DFT results

Compound, Space group, System, Theory, Refractive index at 589 nm on HSE06's bands, Birefringence at 589 nm on HSE06's bands
orthorhombic bismuth metasilicate, No. 36, wavelength: 589, HSE, 2.12, 0.070